DFT results

LAK + Boltzmann transport with a constant mean free path gives Ni2ZrSn in Fm-3m (r2SCAN structure) (remark: the same calculation in r2SCAN missed its lab check) an ordinary weak-field Hall coefficient at 295 K (negative if electron-like) of 3.44 ×10⁻¹⁰ m³/C.

rev-vdW-DF2 predicts that Al(N(CH₃)₂)2F → Al(N(CH₃)₂)F + N(CH₃)₂ (all species adsorbed, Al₃Ta(110), Al termination) (remark: this method puts whole depositions too far uphill) has a reaction energy (each species adsorbed separately) of 0.48 eV.

ωB97X-D3(BJ) gives the TS for gas-phase activation of Si₂H₆ by Ir(CH₂CHCH₂)(CO)₃ via oxidative addition to form Ir(CH₂CHCH₂)(SiH₃)₂(CO)₃ (along the singlet reaction coordinate) a magnitude of the imaginary frequency of 191 cm-1 and a total Hirshfeld charge on the first reactant's atoms of 0.08 e.

rev-vdW-DF2 with HSE06 band edges gives rhenium replacing tungsten (Re(W)) in 2H-WSe₂ (each chemical potential set to the energy per atom of the pure element) (remark: not checked against measurements) a formation energy with Fermi level in mid gap of 1.15 eV and a most stable charge with Fermi level in mid gap of 1 e.

HISS predicts that dangling bond on a silicon atom with two Si and one O nearest neighbors, in the vicinity of the Al₂O₃/Si(001) interface (0.6 Å into the Si from interface 1, the upper (001) face of Si against Al2O3, total charge 0, reaction: Si• + H2O → Si-OH + H) (remark: one path at one site in one model; the released atom ends up bonded, not free; an end point may not be fully relaxed; more than one step, with one saddle converged; not checked against measurements) has an energy of the transition state relative to the neutral dangling bond alone and H2O in the gas of 0.39 eV.

RPBE//rev-vdW-DF2 predicts that the reaction CoCp2* + H* → Co(Cp)* + CpH* on Al/Co-terminated CoAl(110) (remark: the program warned about an electronic state; the path may rise further; a lower path, on which other bonds change too, may exist; only an estimate, as no saddle converged) has an activation barrier from the separately adsorbed reactants of 1.31 eV.

r2SCAN+rVV10 gives the fluorinated rutile SnO₂(110) surface with 4.7 terminal and 4.7 bridging F atoms per nm², in which 0.8 O atoms per nm² are then each replaced by 2 F (1.29 nm² supercell) (remark: a rebuilt layer, which a real surface needn't reach; sensitive to the slab's thickness) a number of broken back bonds in the cell of 3.

transition-state theory on optB88-vdW//r2SCAN+rVV10 gives RuO4 adsorbed on a full inhibitor layer of (dimethylamino)trimethylsilane (bound by SiMe3(NMe2) + H* → SiC3H9* + C2H7N; 2.8 per nm²) on a-SiO₂ (4.1 OH/nm²) (10 Pa gas pressure, 1.45 nm² cell) (remark: not checked against measurements; one patch of a glass that a learned potential made; the slab has a lower form; with estimated vibrations) a log10 of the equilibrium fractional coverage by the intact molecule, ignoring reactions (250 °C) of -8.1.

rev-vdW-DF2//r2SCAN+rVV10 gives AlMe3 adsorbed on amorphous InGaZnO4 with 6.9 OH per nm² (coverage 0.86 per nm², reacted: split into AlC2H6 (on O) and CH3 (on Ga), 1 Al-C bond opened) (remark: not checked against measurements; one small patch, and a learned potential made the glass; counts from the monomer, though the vapour can be largely dimers; the surface is metastable, as it has a lower form; other products may be lower) a reactive adsorption energy from the gas (negative if exothermic) of -2.58 eV.

optB88-vdW//r2SCAN+rVV10 gives Mo(CO)6 adsorbed on a full inhibitor layer of thiophene (bound by thiophene → C4H4S*; 2.7 per nm²) on bare W(110) (1.48 nm² cell) (remark: not checked against measurements) a molecular adsorption energy (negative if bound) of -0.70 eV.

r2SCAN+rVV10 with PBEsol's Born charges and ε∞ predicts that LaAlO₃ perovskite ((111) layer, +2% equibiaxial strain, R3̄c monodomain, pc axes a ≤ b ≤ c, constant-strain conditions at 0 K) (remark: not checked against measurements) has a lowest principal static permittivity of 27.9, a middle principal static permittivity of 28.1 and a highest principal static permittivity of 28.2.

dielectric-dependent range-separated hybrid r2SCAN predicts that Cr interstitial within a freestanding 2H-MoTe₂ monolayer has a most stable charge with Fermi level in mid gap of 0.00 e, a highest stable charge of 1 e and a lowest stable charge of -1 e.

PBE0-D3(BJ)//ωB97X-D3(BJ) gives the gas-phase dissociative electron attachment e⁻ + SnMe3(OSiH3) → SnMe2(OSiH3)⁻ + CH3 (remark: not checked against measurements) a thermochemical threshold energy at 0 K of 0.76 eV.

RPBE gives Sn substituting for Al at the Σ3 (112)[1-10] symmetric tilt grain boundary in CsCl-type NiAl (1.24 solute atoms per nm²) (remark: not checked against measurements) a segregation energy from the same sort of site in bulk NiAl (negative if bound) (most stable site) of -0.31 eV.

DFT-r2SCAN gives Mo-terminated A15 Mo3Al(100) with a flat, clean surface (primitive in-plane cell) a relaxation of the top interlayer spacing (negative if it contracts) of -13.3 %.

r2SCAN+rVV10 gives a Hf atom (in C4H12HfN2; bonded to 2 N, and to 3 O of the surface) of the adsorbed product of the step O-H* + O-Hf(NMe2)3* → (O)2Hf(NMe2)2* + HNMe2 (earlier: Hf(NMe2)4 binds at O-H and loses NMe2 as HNMe2) on hydroxylated (0001) slab of hexagonal La₂O₃ (OH coverage: 10.0 nm⁻²) (coverage = 0.83/nm2) (remark: one of several forms of this termination; the surface is metastable, as it has a lower form; the product may have lower forms) a shortest bond length Hf-N of 2.10 Å, a longest bond length Hf-N of 2.15 Å, a shortest bond length Hf-O (to the surface) of 1.95 Å, a longest bond length Hf-O (to the surface) of 2.22 Å and a height above the adsorbate-free surface's top heavy atom of 1.0 Å.